Relaxed structures from a DFT study of these cases:
- N on Si's site with added H near the interface of pseudomorphic Si0.75Ge0.25 on Si(001)
- N on Si's site near the interface of pseudomorphic Si0.75Ge0.25 on Si(001)

They can include metastable forms and reference structures, such as a clean host or a free molecule. Learned potentials proposed many of the starting structures, and made any amorphous part.

A periodic cell (Ge30HNSi209, charge -2), relaxed in HSE06:
241
Lattice="12.174 0 0 0 12.174 0 0 0 32.9198" pbc="T T T"
Si 7.927 0.573 0.692
Si 11.572 1.833 0.695
Si 3.046 3.006 0.71
Si 6.686 4.263 0.691
Ge 10.35 5.451 0.72
Si 1.835 6.659 0.704
Si 5.476 7.901 0.703
Ge 9.13 9.111 0.715
Ge 0.639 10.285 0.69
Si 4.281 11.538 0.71
Ge 0.027 0.002 2.093
Si 3.676 1.185 2.078
Ge 7.32 2.417 2.09
Si 10.979 3.607 2.116
Si 2.418 4.825 2.059
Si 6.116 6.085 2.058
Si 9.764 7.286 2.13
Si 1.24 8.45 2.108
Si 4.867 9.711 2.087
Si 8.488 10.951 2.099
Ge 4.261 5.465 3.445
Si 7.923 6.679 3.445
Si 1.889 0.575 3.469
Si 5.481 1.759 3.471
Si 9.176 2.995 3.492
Si 0.622 4.248 3.466
Si 11.6 7.864 3.489
Si 3.052 9.097 3.466
Si 6.683 10.317 3.466
Ge 10.332 11.528 3.516
Si 7.309 8.483 4.802
Si 2.482 10.931 4.827
Si 6.099 12.132 4.85
Si 9.733 1.202 4.91
Ge 1.242 2.402 4.87
Ge 4.884 3.591 4.888
Ge 8.547 4.847 4.869
Si 0.032 6.049 4.87
Si 3.63 7.288 4.853
Si 11.01 9.67 4.864
Si 7.898 0.584 6.24
Ge 5.498 7.843 6.227
Ge 9.154 9.041 6.219
Si 4.269 11.559 6.208
Si 11.569 1.78 6.262
Si 3.05 3.021 6.309
Si 6.719 4.215 6.28
Si 10.411 5.428 6.258
Si 1.851 6.648 6.25
Ge 0.671 10.312 6.273
Si 3.67 1.172 7.614
Si 7.32 2.388 7.621
Si 11.001 3.6 7.621
Si 9.745 7.206 7.629
Ge 4.887 9.738 7.632
Si 2.473 4.857 7.66
Si 6.093 6.01 7.653
Si 1.291 8.446 7.661
Ge 8.536 10.916 7.657
Si 0.02 12.167 7.657
Si 1.854 0.595 9.003
Si 5.486 1.793 8.97
Si 9.17 2.978 8.958
Si 0.636 4.237 9.003
Si 7.938 6.583 8.98
Ge 11.58 7.881 9.014
Si 10.392 11.537 9.036
Si 4.293 5.416 9.057
Ge 3.11 9.024 9.139
Si 6.711 10.247 9.057
Si 8.481 4.738 10.313
Si 9.742 1.182 10.365
Si 1.291 2.437 10.372
Si 4.962 3.587 10.373
Si 0.036 6.04 10.396
Si 10.953 9.725 10.423
Si 2.394 10.942 10.384
Ge 6.133 12.147 10.377
Ge 7.261 8.355 10.45
Ge 3.876 7.184 10.663
Ge 11.601 1.795 11.742
Si 3.104 3.075 11.74
Si 6.687 4.379 11.729
Ge 10.292 5.478 11.694
Si 7.953 0.618 11.79
Si 1.822 6.66 11.788
Si 9.12 9.113 11.761
Si 0.605 10.323 11.772
Ge 4.218 11.574 11.771
Si 5.762 7.724 12.343
Si 7.328 2.522 13.012
Si 3.623 1.262 13.143
Si 2.583 4.917 13.145
Si 9.53 7.25 13.118
H 7.137 8.199 13.106
Si 1.176 8.492 13.127
Si 8.495 10.937 13.136
Ge 10.99 3.681 13.17
Ge 4.822 9.727 13.23
Si -0.001 12.125 13.155
N 5.81 6.525 13.711
Si 7.475 6.841 14.342
Si 1.819 0.596 14.501
Ge 5.513 1.903 14.478
Si 9.058 3.128 14.489
Si 0.723 4.301 14.493
Si 4.448 5.688 14.468
Ge 11.432 7.909 14.471
Si 10.315 11.562 14.493
Si 2.94 9.131 14.57
Si 6.68 10.421 14.571
Si 4.898 3.785 15.836
Si 8.344 4.996 15.754
Si 6.068 0.058 15.909
Ge 9.682 1.263 15.862
Ge 1.219 2.446 15.895
Ge 12.156 6.081 15.904
Si 3.608 7.335 15.922
Si 7.256 8.581 15.906
Si 10.902 9.772 15.894
Si 2.389 10.976 15.903
Si 3.086 3.122 17.225
Si 10.209 5.499 17.177
Si 4.232 11.598 17.246
Si 7.864 0.636 17.293
Si 11.523 1.861 17.273
Si 6.683 4.294 17.26
Si 1.811 6.729 17.299
Si 5.439 7.97 17.271
Si 9.091 9.153 17.263
Si 0.558 10.381 17.256
Si 12.133 0.031 18.624
Si 3.646 1.271 18.594
Si 7.274 2.472 18.635
Si 10.879 3.703 18.585
Si 2.417 4.894 18.631
Si 6.057 6.123 18.613
Si 9.707 7.317 18.601
Si 1.186 8.563 18.63
Si 4.835 9.784 18.635
Si 8.488 10.978 18.631
Si 1.807 0.65 19.957
Si 5.455 1.849 19.99
Si 9.101 3.067 19.991
Si 0.558 4.289 19.951
Si 4.242 5.505 19.988
Si 7.886 6.721 19.978
Si 11.532 7.928 19.974
Si 3.012 9.168 19.992
Si 6.667 10.373 19.996
Si 10.316 11.586 19.99
Si 1.178 2.464 21.324
Si 4.846 3.675 21.349
Si 8.496 4.895 21.346
Si 12.152 6.107 21.337
Si 3.629 7.331 21.346
Si 7.281 8.541 21.349
Si 10.928 9.754 21.343
Si 2.41 10.998 21.34
Si 6.064 0.024 21.354
Si 9.713 1.238 21.351
Si 7.892 0.624 22.715
Si 11.545 1.84 22.705
Si 3.011 3.063 22.695
Si 6.676 4.275 22.711
Si 10.329 5.493 22.704
Si 1.805 6.711 22.703
Si 5.457 7.928 22.71
Si 9.109 9.144 22.712
Si 0.586 10.367 22.7
Si 4.238 11.585 22.71
Si 12.154 0.013 24.07
Si 3.627 1.237 24.065
Si 7.287 2.448 24.074
Si 10.94 3.665 24.069
Si 2.415 4.884 24.067
Si 6.069 6.1 24.072
Si 9.724 7.315 24.07
Si 1.2 8.538 24.064
Si 4.851 9.754 24.07
Si 8.504 10.969 24.075
Si 1.809 0.616 25.431
Si 5.459 1.833 25.429
Si 9.118 3.048 25.434
Si 0.594 4.268 25.433
Si 4.245 5.482 25.43
Si 7.901 6.699 25.433
Si 11.553 7.921 25.431
Si 3.028 9.137 25.43
Si 6.679 10.353 25.434
Si 10.334 11.572 25.436
Si 6.072 0.005 26.794
Si 9.729 1.222 26.8
Si 1.206 2.441 26.797
Si 4.858 3.655 26.794
Si 8.51 4.87 26.797
Si 12.163 6.092 26.796
Si 3.64 7.308 26.791
Si 7.296 8.524 26.794
Si 10.947 9.743 26.797
Si 2.425 10.962 26.793
Si 7.901 0.605 28.157
Si 11.56 1.825 28.162
Si 3.038 3.04 28.159
Si 6.686 4.253 28.159
Si 10.339 5.471 28.158
Si 1.821 6.693 28.157
Si 5.472 7.904 28.151
Si 9.124 9.128 28.159
Si 0.605 10.345 28.157
Si 4.251 11.562 28.16
Si 3.65 1.214 29.526
Si 7.296 2.425 29.525
Si 10.953 3.647 29.53
Si 2.433 4.866 29.519
Si 6.075 6.077 29.519
Si 9.73 7.295 29.517
Si 1.218 8.518 29.52
Si 4.87 9.728 29.512
Si 8.518 10.954 29.521
Si 0.003 12.17 29.52
Si 1.829 0.596 30.888
Si 5.477 1.812 30.898
Si 9.125 3.026 30.888
Si 0.616 4.25 30.885
Si 4.256 5.465 30.892
Si 7.902 6.681 30.877
Si 11.564 7.894 30.871
Si 3.055 9.111 30.88
Si 6.693 10.334 30.88
Si 10.352 11.56 30.879
Si 8.498 4.851 32.237
Si 0.021 6.08 32.241
Si 7.279 8.499 32.238
Si 10.958 9.72 32.216
Si 2.48 10.944 32.234
Si 9.748 1.203 32.258
Si 1.224 2.422 32.252
Si 4.861 3.637 32.261
Si 3.653 7.288 32.261
Si 6.096 12.152 32.255

A periodic cell (Ge30HNSi209, charge -2), relaxed in HSE06:
241
Lattice="12.174 0 0 0 12.174 0 0 0 32.9198" pbc="T T T"
Si 7.932 0.6 0.692
Si 11.575 1.863 0.682
Si 3.049 3.032 0.703
Si 6.69 4.292 0.688
Ge 10.359 5.492 0.705
Si 1.841 6.682 0.697
Si 5.48 7.927 0.703
Ge 9.134 9.141 0.712
Ge 0.643 10.311 0.682
Si 4.283 11.563 0.71
Ge 0.028 0.032 2.077
Si 3.674 1.213 2.071
Ge 7.327 2.449 2.084
Si 10.997 3.652 2.088
Si 2.427 4.851 2.051
Si 6.122 6.114 2.057
Si 9.77 7.319 2.124
Si 1.247 8.475 2.096
Si 4.872 9.737 2.086
Si 8.5 10.981 2.099
Ge 4.263 5.497 3.441
Si 7.931 6.715 3.439
Si 1.88 0.606 3.458
Si 5.48 1.793 3.457
Si 9.199 3.048 3.455
Si 0.631 4.279 3.455
Si 11.609 7.897 3.477
Si 3.052 9.123 3.458
Si 6.691 10.348 3.459
Ge 10.349 11.559 3.514
Si 7.322 8.519 4.798
Si 2.469 10.959 4.807
Si 6.104 12.172 4.829
Si 9.764 1.269 4.864
Ge 1.236 2.432 4.863
Ge 4.883 3.621 4.879
Ge 8.564 4.88 4.85
Si 0.041 6.082 4.853
Si 3.633 7.321 4.851
Si 11.035 9.699 4.863
Si 7.927 0.671 6.163
Si 10.424 5.466 6.241
Si 1.846 6.69 6.246
Ge 5.503 7.887 6.216
Ge 9.176 9.082 6.208
Si 4.258 11.589 6.167
Si 11.572 1.811 6.272
Si 3.043 3.049 6.296
Si 6.73 4.252 6.251
Ge 0.692 10.335 6.296
Si 3.65 1.183 7.582
Si 7.321 2.426 7.591
Si 11.001 3.645 7.623
Si 2.442 4.886 7.639
Si 6.123 6.045 7.619
Si 9.77 7.24 7.617
Ge 4.918 9.806 7.602
Ge 8.598 11.036 7.554
Si 0.029 0.021 7.676
Si 1.332 8.47 7.703
Si 5.482 1.763 8.909
Si 9.157 3.023 8.948
Si 6.794 10.402 8.913
Si 1.869 0.605 9.018
Si 0.626 4.275 9.028
Si 4.295 5.432 8.979
Si 7.927 6.73 8.955
Ge 11.589 7.918 9.032
Si 10.389 11.57 9.042
Ge 3.196 9.058 9.171
Si 4.846 3.538 10.245
Si 8.506 4.853 10.245
Ge 7.02 8.525 10.303
Si 9.722 1.223 10.365
Si 1.278 2.454 10.379
Si 0.059 6.091 10.44
Si 10.879 9.731 10.449
Si 2.41 10.956 10.42
Ge 6.1 12.161 10.362
Ge 4.015 7.142 10.669
Si 6.649 4.227 11.528
Ge 11.586 1.808 11.745
Ge 10.265 5.537 11.735
Si 8.937 9.147 11.693
Si 7.914 0.662 11.776
Si 3.091 3.063 11.759
Si 1.901 6.685 11.823
Si 0.578 10.319 11.766
Ge 4.259 11.478 11.84
H 7.13 7.149 12.05
Si 5.882 6.361 12.228
Ge 4.938 9.395 13.007
Si 3.627 1.222 13.127
Si 7.29 2.54 13.076
Si 9.393 7.31 13.133
Si 8.45 10.968 13.13
Ge 10.991 3.705 13.171
Si 2.626 4.918 13.19
Si 1.186 8.507 13.15
Si 12.163 12.127 13.156
N 5.92 6.229 13.981
Ge 11.38 7.93 14.447
Si 1.819 0.584 14.501
Ge 5.468 1.875 14.517
Si 9.076 3.126 14.507
Si 0.729 4.306 14.509
Si 3.024 9.148 14.513
Si 6.603 10.362 14.495
Si 10.295 11.558 14.481
Si 7.534 6.676 14.619
Si 4.428 5.606 14.692
Ge 9.67 1.242 15.871
Ge 1.21 2.432 15.901
Si 8.425 4.904 15.908
Ge 12.142 6.103 15.893
Si 7.231 8.6 15.929
Si 10.891 9.779 15.897
Si 2.4 10.946 15.885
Si 6.058 12.167 15.894
Si 4.862 3.689 15.966
Si 3.58 7.379 15.961
Si 0.562 10.377 17.248
Si 7.842 0.611 17.288
Si 11.515 1.849 17.282
Si 3.038 3.072 17.306
Si 6.674 4.258 17.332
Si 10.273 5.488 17.261
Si 1.789 6.735 17.315
Si 5.425 7.973 17.303
Si 9.086 9.152 17.27
Si 4.217 11.586 17.252
Si 12.13 0.017 18.63
Si 3.629 1.228 18.64
Si 10.903 3.674 18.634
Si 6.052 6.123 18.642
Si 9.705 7.326 18.628
Si 1.171 8.568 18.645
Si 8.482 10.971 18.644
Si 7.277 2.43 18.672
Si 2.399 4.896 18.653
Si 4.824 9.787 18.659
Si 1.79 0.627 19.99
Si 5.445 1.833 20.018
Si 9.102 3.052 20.018
Si 0.565 4.281 19.995
Si 4.231 5.503 20.006
Si 7.883 6.719 19.999
Si 11.527 7.936 19.998
Si 3.001 9.165 20.009
Si 6.661 10.372 20.012
Si 10.312 11.583 20
Si 6.062 0.017 21.38
Si 9.716 1.229 21.373
Si 1.184 2.453 21.354
Si 4.841 3.672 21.363
Si 8.495 4.89 21.361
Si 12.145 6.109 21.358
Si 3.621 7.332 21.361
Si 7.277 8.542 21.365
Si 10.923 9.759 21.363
Si 2.4 10.986 21.369
Si 7.891 0.624 22.733
Si 11.545 1.839 22.727
Si 3.014 3.061 22.717
Si 6.672 4.277 22.722
Si 10.324 5.496 22.721
Si 1.8 6.714 22.72
Si 5.452 7.93 22.722
Si 9.103 9.149 22.727
Si 0.578 10.366 22.725
Si 4.232 11.582 22.729
Si 12.154 0.016 24.09
Si 3.63 1.238 24.083
Si 7.287 2.453 24.086
Si 10.939 3.669 24.083
Si 2.413 4.887 24.08
Si 6.067 6.104 24.082
Si 9.72 7.321 24.084
Si 1.196 8.539 24.083
Si 4.849 9.755 24.085
Si 8.503 10.973 24.092
Si 1.81 0.625 25.446
Si 5.461 1.84 25.442
Si 9.116 3.057 25.445
Si 0.593 4.276 25.444
Si 4.244 5.49 25.44
Si 7.897 6.707 25.443
Si 11.548 7.927 25.445
Si 3.026 9.144 25.442
Si 6.677 10.36 25.446
Si 10.332 11.58 25.451
Si 6.074 0.014 26.804
Si 9.729 1.233 26.81
Si 1.208 2.452 26.807
Si 4.859 3.666 26.802
Si 8.509 4.881 26.805
Si 12.162 6.101 26.806
Si 3.641 7.317 26.799
Si 7.296 8.534 26.803
Si 10.947 9.753 26.807
Si 2.427 10.973 26.803
Si 7.902 0.619 28.165
Si 11.56 1.84 28.169
Si 3.04 3.055 28.165
Si 6.685 4.268 28.165
Si 10.337 5.485 28.165
Si 1.821 6.708 28.162
Si 5.472 7.919 28.157
Si 9.123 9.142 28.166
Si 0.605 10.361 28.162
Si 4.253 11.576 28.167
Si 0.005 0.013 29.523
Si 3.654 1.231 29.529
Si 7.297 2.442 29.529
Si 10.953 3.664 29.533
Si 2.436 4.883 29.522
Si 6.078 6.094 29.522
Si 9.732 7.312 29.52
Si 1.223 8.537 29.52
Si 4.874 9.745 29.517
Si 8.52 10.97 29.527
Si 1.832 0.616 30.887
Si 5.48 1.831 30.901
Si 9.124 3.048 30.889
Si 0.618 4.272 30.883
Si 4.259 5.485 30.892
Si 7.904 6.704 30.879
Si 11.567 7.919 30.866
Si 3.058 9.13 30.881
Si 6.695 10.355 30.884
Si 10.354 11.582 30.88
Si 1.229 2.445 32.245
Si 8.502 4.877 32.235
Si 0.029 6.109 32.231
Si 7.283 8.522 32.24
Si 10.962 9.743 32.213
Si 2.485 10.966 32.231
Si 6.1 0 32.26
Si 9.749 1.228 32.255
Si 4.866 3.66 32.259
Si 3.659 7.31 32.26
